CdCu<sub>2</sub>SiTe<sub>2</sub>S<sub>2</sub> (C2, no. 5); DFT (r2SCAN); Cu 3d electron count per atom (filled states): 9.8; Cu 3d-band center vs. VBM (occupied states): -1.99 eV; Cd 4d electron count per atom (filled states): 10; Cd 4d-band center vs. VBM (occupied states): -9.12 eV; Si 3p electron count per atom (filled states): 2.3; Te 5s electron count per atom (filled states): 1.8
YTi2Al5 (I4/mmm); DFT (r2SCAN); Y 4d electron count per atom (filled states): 2.7; occupied Y 4d band centre relative to E<sub>F</sub>: -2.22 eV; Ti 3d electron count per atom (filled states): 3.0; occupied Ti 3d band centre relative to E<sub>F</sub>: -1.40 eV; Al 3p electron count per atom (filled states): 2.2; occupied Al 3p band centre relative to E<sub>F</sub>: -2.91 eV
Sc-Ir-Cu-In compound ScIrCuIn (F-43m, no. 216); DFT (r2SCAN); In 5s electron count per atom (filled states): 1.2; occupied In 5s band centre relative to E<sub>F</sub>: -6.70 eV; In 5p electron count per atom (filled states): 2.6; occupied In 5p band centre relative to E<sub>F</sub>: -3.46 eV
Ti-Pd-Al compound TiPd<sub>5</sub>Al (P4/mmm, no. 123); DFT (r2SCAN); Ti 3d electron count per atom (filled states): 2.6; occupied Ti 3d band centre relative to E<sub>F</sub>: -2.41 eV; Pd 4d electron count per atom (filled states): 9.3; occupied Pd 4d band centre relative to E<sub>F</sub>: -3.10 eV; Al 3p electron count per atom (filled states): 2.1; occupied Al 3p band centre relative to E<sub>F</sub>: -3.15 eV
Mg-Pd-Au compound MgPdAu (Cm, no. 8); DFT (r2SCAN); Pd 4d electron count per atom (filled states): 9.6; occupied Pd 4d band centre relative to E<sub>F</sub>: -2.80 eV; Au 5d electron count per atom (filled states): 9.8; occupied Au 5d band centre relative to E<sub>F</sub>: -4.87 eV
Zn-In compound Zn<sub>28</sub>In (I-43m, no. 217); DFT (r2SCAN); Zn 3d electron count per atom (filled states): 10; occupied Zn 3d band centre relative to E<sub>F</sub>: -7.89 eV; In 5s electron count per atom (filled states): 1.7; occupied In 5s band centre relative to E<sub>F</sub>: -6.03 eV; In 5p electron count per atom (filled states): 3.3; occupied In 5p band centre relative to E<sub>F</sub>: -4.34 eV
lithium lanthanum tin telluride (LiLaSnTe<sub>3</sub>) (P2<sub>1</sub>/m, no. 11); r²SCAN+rVV10; La 5d electron count per atom (filled states): 1.9; La 4f electron count per atom (filled states): 0.2; La 4f-band center vs. VBM (occupied states): -1.68 eV; Sn 5s electron count per atom (filled states): 1.9; Sn 5s-band center vs. VBM (occupied states): -5.92 eV; Sn 5p electron count per atom (filled states): 1.9
CH<sub>6</sub>MnN<sub>10</sub> (P2<sub>1</sub>/c, no. 14); r²SCAN+rVV10; Mn 3d electron count per atom (filled states): 5.2; Mn 3d-band center vs. VBM (occupied states): -2.07 eV; C 2p electron count per atom (filled states): 3.1; C 2p-band center vs. VBM (occupied states): -6.08 eV; N 2p electron count per atom (filled states): 3.3; N 2p-band center vs. VBM (occupied states): -5.84 eV
C<sub>14</sub>H<sub>34</sub>N<sub>12</sub>O<sub>12</sub>S<sub>4</sub> (P-1, no. 2); r²SCAN+rVV10; N 2p electron count per atom (filled states): 4.2; N 2p-band center vs. VBM (occupied states): -5.11 eV; S 3p electron count per atom (filled states): 1.4; S 3p-band center vs. VBM (occupied states): -6.39 eV
francium potassium fluoride (FrK<sub>5</sub>F<sub>6</sub>) (C2/m, no. 12); DFT (r2SCAN); K 3p electron count per atom (filled states): 6.0; K 3p-band center vs. VBM (occupied states): -10.13 eV; F 2p electron count per atom (filled states): 5.8; F 2p-band center vs. VBM (occupied states): -0.54 eV
Sc-Ti-Pd compound ScTi<sub>2</sub>Pd<sub>9</sub> (P4/mmm, no. 123); DFT (r2SCAN); Sc 3d electron count per atom (filled states): 1.7; occupied Sc 3d band centre relative to E<sub>F</sub>: -2.67 eV; Ti 3d electron count per atom (filled states): 2.6; occupied Ti 3d band centre relative to E<sub>F</sub>: -2.56 eV; Pd 4d electron count per atom (filled states): 9.3; occupied Pd 4d band centre relative to E<sub>F</sub>: -3.09 eV
Y-Ru-In compound Y<sub>3</sub>RuIn<sub>5</sub> (P-62m, no. 189); DFT (r2SCAN); Y 4d electron count per atom (filled states): 2.0; occupied Y 4d band centre relative to E<sub>F</sub>: -1.75 eV; Ru 4d electron count per atom (filled states): 7.5; occupied Ru 4d band centre relative to E<sub>F</sub>: -1.42 eV; In 5s electron count per atom (filled states): 1.0; occupied In 5s band centre relative to E<sub>F</sub>: -5.92 eV
rubidium silver thorium telluride (Rb<sub>2</sub>Ag<sub>2</sub>ThTe<sub>4</sub>) (C2/m, no. 12); r²SCAN+rVV10; Rb 4p electron count per atom (filled states): 6.0; Rb 4p-band center vs. VBM (occupied states): -11.61 eV; Ag 4d electron count per atom (filled states): 9.9; Ag 4d-band center vs. VBM (occupied states): -4.11 eV; Th 6d electron count per atom (filled states): 2.4; Th 5f electron count per atom (filled states): 0.6
NiPS<sub>3</sub> (nickel hexathiohypodiphosphate) (C2/m, no. 12); r²SCAN+rVV10; Ni 3d electron count per atom (filled states): 8.5; Ni 3d-band center vs. VBM (occupied states): -2.18 eV; P 3p electron count per atom (filled states): 2.9; S 3p electron count per atom (filled states): 4.6; S 3p-band center vs. VBM (occupied states): -3.17 eV
Y<sub>6</sub>CO<sub>2</sub>N<sub>2</sub> (C2/m, no. 12); DFT (r2SCAN); Y 4d electron count per atom (filled states): 1.7; occupied Y 4d band centre relative to E<sub>F</sub>: -3.07 eV; C 2p electron count per atom (filled states): 3.3; occupied C 2p band centre relative to E<sub>F</sub>: -2.31 eV; O 2p electron count per atom (filled states): 4.9; occupied O 2p band centre relative to E<sub>F</sub>: -5.92 eV
Ba-Sn-Bi compound Ba<sub>2</sub>Sn<sub>6</sub>Bi (P-3m1, no. 164); DFT (r2SCAN); Bi 6s electron count per atom (filled states): 1.9; occupied Bi 6s band centre relative to E<sub>F</sub>: -10.99 eV; Bi 6p electron count per atom (filled states): 3.2; occupied Bi 6p band centre relative to E<sub>F</sub>: -3.08 eV